crystal	system	theory	remark	Co-N distance in the transition state (breaking bond) [Å]	N-H distance in the transition state (forming bond) [Å]	magnitude of the transition state's imaginary frequency (rigid slab) [cm-1]	net Bader charge on the adsorbate in the transition state [e]	zero-point correction to the forward barrier [eV]
reaction Co(iPr-amd)2* + H* → Co(iPr-amd)* + HiPr-amd* on Co/Si-terminated CoSi2(110)	HiPr-amd: N,N'-diisopropylacetamidine, iPr-amd: N,N'-diisopropylacetamidinate	rev-vdW-DF2	the saddle is only one stage's, and another may be higher; the barrier may be far too high, as the path may not begin at the reactant's lowest pose; DFT didn't follow the whole path	1.96	1.52	1171	-0.51	-0.07